First-principles data

Ti2Ge3C5 [R3m] was studied in DFT-PBEsol (remark: doubtful), where its c-axis κ_lat at 300 K equals 35.88 W/m-K. Within vdW-DF2, ε-Fe (sheared by +2.25% between the [0001] and [1-100] axes) is found to have a frequency of the lowest Γ-point optical mode (negative values denote imaginary frequencies) of 214.5 1/cm. Within DFT-PBEsol, Ta2TiFe3Co3Si3 [Imm2] is found to have an electronic density of states near the Fermi level (within about 0.4 eV) of 0.466 states/eV per atom, a spin polarization near the Fermi level of 62.64 %, an isotropic shear modulus μ (Hill approximation) of 83.98 GPa, a VRH Young's modulus of 226.3 GPa, a max. Γ phonon freq. (computed cell) of 345.0 1/cm and a highest spin magnetic moment among all atomic sites of 0.934 μB. Within DFT-HSE06, V3Au intermetallic [Cmmm] (remark: doubtful: it includes the strain energy of another functional's geometry) is found to have an E_f of 0.00 eV/atom. Within DFT-PBEsol, the sodium lithium zinc selenide NaLiZnSe2 [P3m1] (remark: without LO-TO splitting) is found to have a maximum zone-center phonon frequency (no LO-TO splitting) of 388 1/cm. ordered Zn0.25Cd0.75S0.25Se0.5Te0.25 [Cm] (uniaxially strained by +2% along [010]) was studied in Stillinger-Weber (force field), where its strain energy equals 2.380 meV/atom and its longitudinal stress in uniaxial tension (+) or compression (−) equals 1.408 GPa. Within SevenNet-0 (machine-learned potential), Pd3Cu5 intermetallic [Cmmm] (uniaxially strained by +1.6% along [001]) (remark: without LO-TO splitting) is found to have a maximum zone-center phonon frequency (no LO-TO splitting) of 218 1/cm. Within DFT-r2SCAN, Cd3Zn3S2Te4 [Cm] (+1.5% biaxial strain in the (001) plane, other dimensions held) (remark: without LO-TO splitting) is found to have a maximum zone-center phonon frequency (no LO-TO splitting) of 265 1/cm.